InGaZnO4 (amorphous, low density, 5.24 g/cm³), O atom (bonded to 1 In, 2 Ga and 1 Zn; 3.30 Å from the defect) at an O vacancy (charge +2; the missing O was bonded to 2 In and 2 Zn; nearest metals In at 2.4 Å, Zn at 2.4 Å, Zn at 2.5 Å, In at 2.7 Å and Ga at 3.4 Å)
functional: DFT-r2SCAN
remark: such values missed their lab check; a learned potential made the glass
NQCC C_Q for ¹⁷O: 3.00 MHz
electric-field-gradient (EFG) asymmetry η: 0.28